Calculated properties

Compound, Space group, System, Theory, Mean density of states in a window of roughly ±0.4 eV centred on EF [states/eV per atom]
ZrNi6Ge6, No. 162, "neutral germanium-site vacancy (site 2 of 3), calculated in a cell of 39 atoms", HSE06, 0.458
Hf2MoPtSi2, Pmc21, "Ge substituting for Si (site 1 of 2), 1 in 8", mBEEF, 0.581
RuCuAl4, No. 139, "substitutional cobalt impurity at the ruthenium site, 1 of 4 replaced", AM05, 0.474
CrFeCo2, C2/m, -, EV93, 1.288